Computed values

the dissociation of adsorbed CH3OH into adsorbed CH3O and H on Rh(211) with 1.7 preadsorbed Cp ligands per nm² (1.78 nm² cell) was studied in r²SCAN+rVV10//rev-vdW-DF2 (remark: the same calculation in rev-vdW-DF2 missed its lab check on clean surfaces' barriers; the search may have missed a lower arrangement of the layer; the slab's lower magnetic state isn't used; the clean surface's cell may differ in width), where its change in transition-state energy from the clean surface, with both energies relative to the gas equals 0.15 eV.
Within r²SCAN+rVV10//rev-vdW-DF2, CH3OH* dissociation to CH3* + OH* on Ru(0001) with 1.9 chd/nm² preadsorbed (1.59 nm² cell, chd: 1,3-cyclohexadiene) (remark: the same calculation in rev-vdW-DF2 missed its lab check on clean surfaces' barriers; a structure isn't fully relaxed; the clean surface's cell may differ in width) is found to have a change in transition-state energy from the clean surface, with both energies relative to the gas of -0.20 eV.
the reaction Ti(CH3)2Cp2* → Ti(CH2)(CH3)Cp2* + H* on Si-terminated C54-TiSi2(111) precovered with 8.8 Cl per nm² (1.82 nm² cell) was studied in r²SCAN+rVV10//rev-vdW-DF2 (remark: the same calculation in rev-vdW-DF2 missed its lab check on clean surfaces' barriers; the barrier may be far too high, as the path may not begin at the reactant's lowest pose; the surface itself rearranges; counts from the reactant's rearranged layer; the top may be too high, as its layer is in a higher form than the reactant's; may include a further rebuilding of the surface; only an estimate, as no saddle converged; it binds differently on the clean surface), where its change in transition-state energy from the clean surface, with both energies relative to the gas equals 2.59 eV.
the transfer of one hydrogen atom from Si3H8* to the surface, leaving SiH3SiH2SiH2*, on CoSi(100) (Co/Si-terminated, 3.4 preadsorbed CH2CHCH2/nm²) (1.17 nm² cell) was studied in RPBE//rev-vdW-DF2 (remark: the layer rearranges into a higher form than its reference, and a lower one may exist; the clean surface's value is doubtful; the top lies below the separated reactants or products), where its change in transition-state energy from the clean surface, with both energies relative to the gas equals 2.32 eV.
dissociation of adsorbed SiHCl3 into SiCl3* and H* on the Ni/Si-terminated (111) surface of NiSi at an EtCp precoverage of 1.9 nm⁻² (1.54 nm² cell) was studied in rev-vdW-DF2 (remark: this method missed its lab check on clean surfaces' barriers; the saddle is mainly another motion than the bond's breaking; the clean surface's cell may differ in width), where its change in transition-state energy from the clean surface, with both energies relative to the gas equals -0.12 eV.
the reaction MoCl5* → MoCl4* + Cl* on Mo(321) precovered with 7.2 CO per nm² (1.11 nm² cell) was studied in RPBE//rev-vdW-DF2 (remark: the layer rearranges into a higher form than its reference, and a lower one may exist; the clean surface's value is doubtful), where its change in transition-state energy from the clean surface, with both energies relative to the gas equals 3.10 eV.
the reaction TiI4* → TiI3* + I* on Al-terminated Al3Ti(110) precovered with 3.6 CH3CH(CH2)CH3 per nm² (1.4 nm² cell) was studied in RPBE//rev-vdW-DF2 (remark: it binds differently on the clean surface), where its change in transition-state energy from the clean surface, with both energies relative to the gas equals 2.66 eV.
Within r²SCAN+rVV10//rev-vdW-DF2, the reaction (CH3)2NNH2* → N(CH3)2* + NH2* on Ir(111) precovered with 1.9 (MeCp) per nm² (1.61 nm² cell) (remark: the same calculation in rev-vdW-DF2 missed its lab check on clean surfaces' barriers; the clean surface's cell may differ in width) is found to have a change in transition-state energy from the clean surface, with both energies relative to the gas of 0.60 eV.
Within optB88-vdW//rev-vdW-DF2, SiCl4* dissociation to SiCl3* + Cl* on the Ru/Si termination of CsCl-type RuSi(110), Si-precovered at 14.4 nm⁻² (0.97 nm² cell) (remark: the same calculation in rev-vdW-DF2 missed its lab check on clean surfaces' barriers; DFT didn't follow the whole path; the clean surface's value is doubtful; it binds differently on the clean surface) is found to have a change in transition-state energy from the clean surface, with both energies relative to the gas of 0.07 eV.
Within RPBE//rev-vdW-DF2, the reaction AlH(CH3)2* → AlH(CH3)* + CH3* on Al-terminated θ-CuAl2(001) precovered with 3.8 (Cp) per nm² (1.83 nm² cell) (remark: the barrier may be far too high, as the path may not begin at the reactant's lowest pose; the saddle has no imaginary mode on a rigid slab; the surface itself rearranges; the layer rearranges into a higher form than its reference, and a lower one may exist; the search may have missed a lower arrangement of the layer; it binds differently on the clean surface; the clean surface's cell may differ in width) is found to have a change in transition-state energy from the clean surface, with both energies relative to the gas of 2.57 eV.
the surface reaction SiCl4(a) → SiCl3(a) + Cl(a) on the Si termination of tetragonal WSi2(112) in the presence of 4.8 preadsorbed Cl atoms per nm² (1.24 nm² cell) was studied in RPBE//rev-vdW-DF2 (remark: the barrier may be too high, as the path starts above the reactants' lowest state; the surface itself rearranges; the layer rearranges into a higher form than its reference, and a lower one may exist; the clean surface's value is doubtful), where its change in transition-state energy from the clean surface, with both energies relative to the gas equals 2.18 eV.
Within rev-vdW-DF2, the reaction AlCl3* → AlCl2* + Cl* on Al-terminated RuAl(100) precovered with 1.9 tmm per nm² (1.07 nm² cell, tmm: trimethylenemethane) (remark: this method missed its lab check on clean surfaces' barriers; the saddle has no imaginary mode on a rigid slab; the saddle is mainly another motion than the bond's breaking; the clean surface's value is doubtful) is found to have a change in transition-state energy from the clean surface, with both energies relative to the gas of 0.46 eV.
Within optB88-vdW//rev-vdW-DF2, adsorbed Co(CO)3(NO) splitting into adsorbed Co(CO)2(NO) and adsorbed CO on the Si-terminated (111) facet of CoSi2, precovered with 2.7 N(CH3)2 nm⁻² (1.12 nm² cell) (remark: the same calculation in rev-vdW-DF2 missed its lab check on clean surfaces' barriers; DFT didn't follow the whole path; the clean surface's value is doubtful; it binds differently on the clean surface) is found to have a change in transition-state energy from the clean surface, with both energies relative to the gas of -0.32 eV.
the reaction Al(CH3)2Cl* → Al(CH3)Cl* + CH3* on Al/Ni-terminated NiAl(110) precovered with 3.0 Me-amd per nm² (1.64 nm² cell, Me-amd: N,N'-dimethylacetamidinate) was studied in RPBE//rev-vdW-DF2 (remark: it binds differently on the clean surface; the clean surface's cell may differ in width), where its change in transition-state energy from the clean surface, with both energies relative to the gas equals 3.08 eV.